First-principles data

Crystal	Symmetry	System	Method	Average nearest-neighbor distance [Å]	Slab thickness between the outermost nuclei [Å]	min. internuclear distance [Å]
CdZn3Se2Te2	R3m	(11-20) surface, 8.4 Å film	HSE	2.516	6.997	2.397